formula, system, functional, remark, desorption energy of the volatile etch product [eV]
hexacoordinate site on the (100) face of ScF3, "reaction Sc(NMe2)3* → Sc vacancy + Sc(NMe2)3(g) at a top Sc atom (originally bonded to 6 F), 1.62 nm² cell", HSE06-D3(BJ)//r2SCAN+rVV10, not checked against measurements; a state may be metastable; includes a rearrangement of the surface; the vacancy's form may be peculiar to r2SCAN+rVV10, 4.36